Calculations on SnPdCa [No. 62] (r²SCAN geometry, b < a < c setting) with PBEsol + Boltzmann transport with a constant relaxation time (remark: the same calculation in r2SCAN missed its lab check on Hall coefficients for a constant mean free path) yield an ordinary Hall coefficient R0 at 295 K in a weak field parallel to a (negative for electron-like carriers) of 2.03 ×10⁻¹⁰ m³/C, a 295 K ordinary Hall coeff. (low field, B along b, − for electrons, + for holes) of -2.64 ×10⁻¹⁰ m³/C, an ordinary part of the weak-field Hall coefficient at 295 K for H//c (RH < 0 if electron-like) of -2.11 ×10⁻¹⁰ m³/C and an ordinary Hall coefficient R0 in the weak-field limit at 295 K, averaged over directions (negative for electron-like carriers) of -0.908 ×10⁻¹⁰ m³/C.
Calculations on the reaction Rh(CH2CHCH2)3(g) + 18 HCOOH(g) → Rh(s) + 27 CO(g) + 33/2 H2(g) + 9 H2O(g) with ωB97M-V with measured sublimation enthalpies (remark: this method missed its lab check) yield a ΔH_rxn(298 K) of 15.58 eV.